DFT (r2SCAN) predicts that Sr5Ta2Sb2O15 in P3m1 (remark: doubtful: the cell and its end members may not have kept one structure) has an energy of mixing from Sr5Ta4O15 and Sr5Sb4O15 in the P-3m1 structure of -13.75 meV/atom.